ωB97M-V/SMD//B3LYP-D4 gives the forward reaction of the aqueous equilibrium HF + [In(OH)3(NH2)]⁻ ⇌ NH3 + [InF(OH)3]⁻ (1 molar in pure water, molecules treated as undissociated, explicit solvent omitted) (remark: checked against only a few measurements; the continuum hydrates HF too weakly; continuum solvation is poor at so high a charge) a ΔG of reaction (25 °C) of -96.4 kJ/mol and an electronic reaction energy ΔE of -98.2 kJ/mol.
ωB97M-V/C-PCM//B3LYP-D4 gives the aqueous reaction H11N5Si3 (SMILES N[Si]1(N)N[SiH2]N[SiH2]N1) + H2O → Si(OH)(NH2)2(NHSiH2NHSiH2NH2) (1 molar in pure water, molecules treated as undissociated, explicit solvent omitted) (remark: checked against only a few measurements) a ΔG of reaction (25 °C) of -31.9 kJ/mol.
DLPNO-CCSD(T)/CBS//B3LYP-D4 plus ωB97M-V/SMD solvation predicts that the aqueous reaction H2O2 + Ge(OH)2(SiH3)2 → Ge(OH)2(OOH)(SiH3) + SiH4 (undissociated molecules at 1 mol/L in pure water, no explicit solvent) (remark: checked against only a few measurements) has a ΔG of reaction (25 °C) of -27.8 kJ/mol.
LC-ωPBE-D3(BJ)/SMD//B3LYP-D4 predicts that the aq. reaction producing SiH3(NH2) + SiF3(NH2) from HF + SiF2(NH2)(NHSiH3) (1 molar in pure water, molecules treated as undissociated, explicit solvent omitted) (remark: checked against only a few measurements; the continuum hydrates HF too weakly) has a ΔG of reaction (25 °C) of -52.3 kJ/mol.